| crystal | system | functional | remark | shortest bond length Al-Al [Å] | longest bond length Al-Al [Å] | bond length Al-Mo (to the adsorbate) [Å] |
|---|---|---|---|---|---|---|
| bare Al(111) slab | surface Al atom (bonded to 9 Al, and to Mo of the adsorbate; 1.5 Å below the adsorbate-free surface's top heavy atom) beside the adsorbed product of the step MoCl4* → MoCl3* + Cl* (earlier: MoCl5 dissociates at its bond to Cl), coverage 0.91 per nm² | r2SCAN+rVV10 | the product may have lower forms | 2.74 | 3.00 | 2.82 |